Simulation summary

With rev-vdW-DF2, we obtain for a neutral Mo-on-S antisite (site 3 of 4) in ordered W0.25Mo0.75S2 in #25 (calculated in a cell of 24 atoms) a mean outward NN displacement Δr around the defect of -0.066 Å and a maximum displacement of a host atom from its unrelaxed position of 0.082 Å.
Calculations on ordered Sn0.25Ge0.125Si0.625 in #1 with PBE yield a formation energy from the elements of 0.12 eV/atom.
With PBE+D3(BJ), we obtain for a neutral Sb monovacancy (site 3 of 5) in Ga6PSb5 in #1 (24-atom supercell, elemental reference states) (remark: doubtful: it includes the strain energy of another functional's geometry) a defect formation enthalpy ΔH_f of 1.84 eV.
In the lab, bulk Ru (hexagonal, P63/mmc) shows a band gap of 0 eV (a metal, no gap). Calculations on the (111) face of face-centered cubic ruthenium (thickness t = 6.5 Å) with WC+SOC yield a calculated VBM–CBM gap of 0.00 eV.
Calculations on the (11-20) face of SnPbO2 in #160 (thickness t = 5.7 Å) with PBE yield a calculated E_g^dir of 1.109 eV.
With PBEsol, we obtain for the (11-20) face of Ti4C3N in #166 (thickness t = 6.0 Å) an electron work function of 3.58 eV.
With MACE-MPA-0+D3(BJ) (machine-learned potential), we obtain for a Bi atom occupying a Se lattice site (site 1 of 3) in ordered SbAsSe1.5Te1.5 in #8 (substituted fraction x = 1/9) a substitution energy of 1.11 eV.
With LDA, we obtain for a nanosheet of zirconium ditelluride in #164 (4 layers thick) a cleavage energy E_cl of 0.33 J m⁻².
With PBEsol, we obtain for a Ge atom occupying an Al lattice site (site 1 of 5) in Al5InN6 in #156 (substituted fraction x = 1/20) a cell parameter a of 3.172 Å, a cell length c of 15.55 Å, an average distance from the impurity site to the 4 nearest atoms of 1.898 Å and a relative change in mean atomic volume of 0.390 %.
Calculations on ordered Sn0.25Ge0.75F2 in #5 with PBE yield a formation energy from the elements of -2.14 eV/atom.
With r²SCAN, we obtain for a neutral Ti monovacancy in AlNbTiC in #164 (32-atom supercell, elemental reference states) a defect formation enthalpy ΔH_f of 5.92 eV.
With PET-OMat-S (machine-learned potential), we obtain for the (110) face of BiPb in #123 (thickness t = 7.5 Å) a surface energy per unit area of 0.28 J m⁻².